DFT results

Within DFT-r2SCAN, AuSn [P6_3/mmc, no. 194] (NiAs structure, sheared on the (0001) plane in the [2-1-10] direction, all other stresses zero) (remark: past the first instability in r2SCAN) is found to have a ρv² of the slowest elastic wave under 17.5% shear strain of -17.7 GPa and a ρv² of the slowest elastic wave under 21% shear strain of -72.5 GPa. cobalt monoaluminide (CoAl) [Pm-3m, no. 221] ([111] tensile test at a constant confining pressure of 8 GPa, other stresses relaxed, stress and strain measured from the hydrostatically compressed state) was studied in DFT-r2SCAN (remark: run without spin, though a magnetic state lies lower at the highest stress), where its stiffness of the softest long-wavelength acoustic mode at a tensile strain of 20% equals 25.5 GPa. pentatungsten trisilicide (W5Si3) [I4/mcm, no. 140] (structure type W5Si3, tensile axis ∥ [001], other σij = 0) was studied in DFT-r2SCAN (remark: past the first instability in r2SCAN), where its stiffness of the softest long-wavelength acoustic mode at a tensile strain of 7.5% equals -136.5 GPa, its stiffness of the softest long-wavelength acoustic mode at a tensile strain of 12.5% equals 20.8 GPa, its stiffness of the softest long-wavelength acoustic mode at a tensile strain of 20% equals -513.9 GPa and its stiffness of the softest long-wavelength acoustic mode at a tensile strain of 30% equals -23.6 GPa. titanium trialuminide (TiAl3) [I4/mmm, no. 139] (tI8 D0₂₂, shear loading on (001) toward [010], all other stresses relaxed) was studied in DFT-r2SCAN, where its ρv² of the slowest elastic wave under 21% shear strain equals 9.7 GPa. Os [P63/mmc] (in tension along [10-10], other stresses relaxed) was studied in DFT-r2SCAN (remark: past the first instability in r2SCAN), where its stiffness of the softest long-wavelength acoustic mode at a tensile strain of 15% equals 27.6 GPa. TaAl3 [I4/mmm] (D022 structure, under a constant hydrostatic pressure of 4 GPa, in tension along [100], other stresses relaxed, stress and strain counted from the hydrostatic state) was studied in DFT-r2SCAN (remark: past the first instability in r2SCAN), where its stiffness of the softest long-wavelength acoustic mode at a tensile strain of 13.8% equals 19.9 GPa. Within DFT-r2SCAN, Ti2AlN [P6_3/mmc, no. 194] (MAX phase, relaxed shear along [1-100] on (0001)) is found to have a ρv² of the slowest elastic wave under 12.2% shear strain of 9.1 GPa. hafnium(IV) sulfide (HfS2) [P-3m1, no. 164] (1T polytype, uniaxial tension along [10-10], all other stress components relaxed) was studied in r²SCAN+rVV10 (remark: past the first instability in r2SCAN+rVV10), where its stiffness of the softest long-wavelength acoustic mode at a tensile strain of 15% equals 6.2 GPa, its stiffness of the softest long-wavelength acoustic mode at a tensile strain of 17.5% equals 5.8 GPa and its stiffness of the softest long-wavelength acoustic mode at a tensile strain of 20% equals 4.6 GPa. cobalt disilicide (CoSi2) [Fm-3m, no. 225] (fluorite-type, (001)[110] shear at a fixed equitriaxial tension of 2 GPa, other stresses relaxed, stresses and strains counted from the hydrostatic state) was studied in DFT-r2SCAN, where its ρv² of the slowest elastic wave under 10.5% shear strain equals 17.1 GPa. ZrN [Fm-3m] (in tension along [221], other stresses relaxed) was studied in DFT-r2SCAN, where its stiffness of the softest long-wavelength acoustic mode at a tensile strain of 22.5% equals 0.4 GPa. Within DFT-r2SCAN, RuSi [Pm-3m] (in shear on (110) along [1-11], other stresses relaxed) is found to have a ρv² of the slowest elastic wave under 10.5% shear strain of 64.5 GPa. Within DFT-r2SCAN, germanium(II) telluride (GeTe) [R3m, no. 160] (polar rhombohedral structure, in compression along [10-10], other stresses relaxed) is found to have a smallest eigenvalue ρv² of the acoustic tensor under 6% compressive strain of 5.4 GPa and a smallest eigenvalue ρv² of the acoustic tensor under 8% compressive strain of 2.1 GPa. Within DFT-r2SCAN, ZrO2 [P21/c] (baddeleyite structure, axes a < b < c, β = 99°, in tension along [001], other stresses relaxed) is found to have a stiffness of the softest long-wavelength acoustic mode at a tensile strain of 7.5% of 22.7 GPa.